Computed values

* In adatom on freestanding pristine 1H-WSe2 monolayer, biaxially stretched by 6%, where it lands, in a periodic sheet of 81 atoms: HSE06+rVV10 on r2SCAN+rVV10 geometries (remark: the spin state depends on the k-mesh) highest occupied molecular orbital (HOMO) energy with respect to the vacuum on the atom's side of the sheet -4.43 eV, E_LUMO − E_vac (atom side) -4.15 eV
* one Sr atom on free-standing monolayer 1H-MoSe2 with two neighbouring empty Se columns, where it lands, in a periodic sheet of 77 atoms: HSE06+rVV10 on r2SCAN+rVV10 geometries highest occupied molecular orbital (HOMO) energy with respect to the vacuum on the atom's side of the sheet -4.79 eV, E_LUMO − E_vac (atom side) -3.98 eV
* Zn single atom on free-standing 1L 1T-PtSe2 with one V_Pt, where it lands from above, in a periodic sheet of 47 atoms: r2SCAN+rVV10 highest occupied molecular orbital (HOMO) energy with respect to the vacuum on the atom's side of the sheet -5.17 eV, E_LUMO − E_vac (atom side) -4.48 eV